First-principles data

| formula | system | functional | remark | result |
|---|---|---|---|---|
| SiO2 (amorphous, dried, strained exposed Si, 1.4 free OH/nm²) | reaction O-H* + Mo(PhEt)2 → O-Mo(PhEt)(PhEt·H)* (Mo(PhEt)2 = bis(ethylbenzene)molybdenum), 1.45 nm² surface unit cell | r2SCAN+rVV10 | one patch of a glass that a learned potential made; the slab has a lower form | interatomic distance across the newly formed H–C bond in the relaxed product 1.09 Å; interatomic distance across the newly formed Mo–O bond in the relaxed product 2.08 Å |
| amorphous TiO2 with 4.1 OH per nm², carrying the product of Mo(C6H6)2 → Mo(C6H6)* + C6H6 | reaction Mo(C6H6)* + H2 → MoH(C6H6·H)*, 1.46 nm² cell | r2SCAN+rVV10 | one patch of a glass that a learned potential made; the precursor's own reaction is doubtful; the product is barely a minimum; the reference surface relaxed to a lower form | interatomic distance across the newly formed H–C bond in the relaxed product 1.27 Å; interatomic distance across the newly formed Mo–H bond in the relaxed product 1.75 Å |
| hydroxylated rutile SnO2(110), with 4.7 terminal OH and 4.7 bridging OH per nm² | reaction O-H* + Ru(dmbd)(CO)3 → O-Ru(CO)3(dmbd·H)* (Ru(dmbd)(CO)3 = tricarbonyl(2,3-dimethylbutadiene)ruthenium), 1.29 nm² cell | r2SCAN+rVV10 | other bonds change too; sensitive to the slab's thickness | interatomic distance across the newly formed H–C bond in the relaxed product 1.08 Å; interatomic distance across the newly formed Ru–O bond in the relaxed product 2.21 Å |
| Si(100)-(2×1), with one OH and one H on each dimer, and every OH on the same side of the row | reaction Si-H* + Ru(dmbd)(CO)3 → Si-Ru(CO)3(dmbd·H)* (Ru(dmbd)(CO)3 = tricarbonyl(2,3-dimethylbutadiene)ruthenium), 1.18 nm² cell | r2SCAN+rVV10 | - | interatomic distance across the newly formed H–C bond in the relaxed product 1.14 Å; interatomic distance across the newly formed Ru–Si bond in the relaxed product 2.55 Å |